DFT results

According to DFT (r2SCAN), AgAuZn [Cm] has an imaginary dielectric function ε_2 (interband only) at 0.5 eV of 80, an imaginary dielectric function ε_2 (interband only) at 0.75 eV of 29, an imaginary dielectric function ε_2 (interband only) at 1 eV of 14, an imaginary dielectric function ε_2 (interband only) at 1.25 eV of 7.8, an imaginary dielectric function ε_2 (interband only) at 1.5 eV of 5.3 and an imaginary dielectric function ε_2 (interband only) at 2 eV of 4.9.
At the r2SCAN+rVV10 level, AgBi [P63/mmc] shows an imaginary dielectric function ε_2 (interband only) at 3 eV of 7.0 and an imaginary dielectric function ε_2 (interband only) at 5 eV of 4.7.
At the r2SCAN+U level, FeO₄Pt [Cmmm] shows an imaginary dielectric function ε_2 (interband only) at 0.5 eV of 22, an imaginary dielectric function ε_2 (interband only) at 0.75 eV of 9.9, an imaginary dielectric function ε_2 (interband only) at 1 eV of 4.0, an imaginary dielectric function ε_2 (interband only) at 1.25 eV of 2.8, an imaginary dielectric function ε_2 (interband only) at 1.5 eV of 2.7 and an imaginary dielectric function ε_2 (interband only) at 2 eV of 2.9.
According to DFT (r2SCAN), H₂PSU₂ [P-3m1] has an imaginary dielectric function ε_2 (interband only) at 0.5 eV of 18, an imaginary dielectric function ε_2 (interband only) at 0.75 eV of 18, an imaginary dielectric function ε_2 (interband only) at 1 eV of 14, an imaginary dielectric function ε_2 (interband only) at 1.25 eV of 8.1, an imaginary dielectric function ε_2 (interband only) at 1.5 eV of 5.3 and an imaginary dielectric function ε_2 (interband only) at 2 eV of 2.9.
According to DFT (r2SCAN), AgAl₄La₂Zn₃ [P-4m2] has an imaginary dielectric function ε_2 (interband only) at 3 eV of 15 and an imaginary dielectric function ε_2 (interband only) at 5 eV of 8.2.
According to DFT (r2SCAN), Mo₃Ta₄ [I4/mmm] has an imaginary dielectric function ε_2 (interband only) at 0.5 eV of 68, an imaginary dielectric function ε_2 (interband only) at 0.75 eV of 39, an imaginary dielectric function ε_2 (interband only) at 1 eV of 23, an imaginary dielectric function ε_2 (interband only) at 1.25 eV of 16, an imaginary dielectric function ε_2 (interband only) at 1.5 eV of 15 and an imaginary dielectric function ε_2 (interband only) at 2 eV of 22.
According to DFT (r2SCAN), Sr6PtAg5 [Cmmm] has an imaginary dielectric function ε_2 (interband only) at 3 eV of 6.4 and an imaginary dielectric function ε_2 (interband only) at 5 eV of 3.2.
At the DFT (r2SCAN) level, Au₂LaSiZn [I-4m2] shows an imaginary dielectric function ε_2 (interband only) at 3 eV of 11 and an imaginary dielectric function ε_2 (interband only) at 5 eV of 6.2.
According to r2SCAN+rVV10, As₁₆Te₃ [R-3m] has an imaginary dielectric function ε_2 (interband only) at 0.5 eV of 47, an imaginary dielectric function ε_2 (interband only) at 0.75 eV of 40, an imaginary dielectric function ε_2 (interband only) at 1 eV of 36, an imaginary dielectric function ε_2 (interband only) at 1.25 eV of 44, an imaginary dielectric function ε_2 (interband only) at 1.5 eV of 32 and an imaginary dielectric function ε_2 (interband only) at 2 eV of 34.
According to DFT (r2SCAN), La2MgInN [P4/mmm] has an imaginary dielectric function ε_2 (interband only) at 3 eV of 9.2 and an imaginary dielectric function ε_2 (interband only) at 5 eV of 7.6.
At the DFT (r2SCAN) level, Ag₂Pd₉Sn [P4/mmm] shows an imaginary dielectric function ε_2 (interband only) at 0.5 eV of 174, an imaginary dielectric function ε_2 (interband only) at 0.75 eV of 63, an imaginary dielectric function ε_2 (interband only) at 1 eV of 39, an imaginary dielectric function ε_2 (interband only) at 1.25 eV of 29, an imaginary dielectric function ε_2 (interband only) at 1.5 eV of 23 and an imaginary dielectric function ε_2 (interband only) at 2 eV of 16.
At the DFT (r2SCAN) level, Au₂In₂Mg₅Rh [P4/mbm] shows an imaginary dielectric function ε_2 (interband only) at 3 eV of 8.6 and an imaginary dielectric function ε_2 (interband only) at 5 eV of 2.9.